Crystal & Space group & Method & G-modulus [GPa] & Elastic modulus [GPa] \\
\hline
Mn$_2$Co$_4$AlSn intermetallic & R$\bar{3}$m & r2SCAN & 103 & 259 \\
Pd$_6$PH$_2$ & Pmma & r2SCAN & 47 & 129 \\
CaZnNI & Pbca & r²SCAN+rVV10 & 15 & 41 \\
LiGeAsO5 & P-1 & r2SCAN & 38 & 99 \\
Be$_2$Ge$_3$O$_8$ & Pmn2$_1$ & r2SCAN & 150 & 367 \\
strontium thorium vanadium oxide (SrThV$_2$O$_8$) & P2$_1$/c & r²SCAN+U & 44 & 115 \\
barium lutetium yttrium oxide (Ba$_3$Lu$_2$Y$_2$O$_9$) & R3 & r2SCAN & 55 & 142 \\
calcium gallium nitride (CaGaN) & P4/nmm & r2SCAN & 57 & 139 \\
CH$_2$O$_2$F$_2$·HF & P$\bar{1}$ & r²SCAN+rVV10 & 11 & 27 \\
Pb$_2$Se$_7$O$_{16}$ & P1 & PBEsol & 8 & 21 \\
copper indium oxide (Cu$_3$InO$_6$) & Cmmm & r²SCAN+U & 74 & 197 \\
SmNiZn$_2$ intermetallic & Cmcm & r2SCAN & 33 & 89 \\
yttrium monoaluminate & P6$_3$cm & r2SCAN & 93 & 238 \\
calcium aluminum zirconium nitride (Ca$_2$Al$_3$Zr$_{14}$N$_{19}$) & P3m1 & r2SCAN & 146 & 361 \\
molybdenum(IV) oxide & Fm$\bar{3}$m & r²SCAN+U & 178 & 444 \\
CdZnSbAs & P21/c & r2SCAN & 29 & 74 \\
Tl2AlGe3SiBO12 & I-4 & r2SCAN & 29 & 74 \\
Ni(ClO3)2 & P21 & r²SCAN+U & 14 & 35 \\
LiAgCo2O4 & P63/mmc & r²SCAN+U & 69 & 184 \\
NdZn$_2$Al$_2$ intermetallic & I4/mmm & r2SCAN & 57 & 140 \\
tricalcium tungstate & R$\bar{3}$ & r²SCAN+U & 53 & 138 \\
lead hafnium tin oxide (Pb$_{10}$Hf$_3$Sn$_7$O$_{30}$) & R3 & r²SCAN+rVV10 & 69 & 177 \\
Mg2InSbSe2 & Imm2 & r2SCAN & 18 & 48 \\
TiV2Cl6 & P-31m & r²SCAN+U+rVV10 & 14 & 34 \\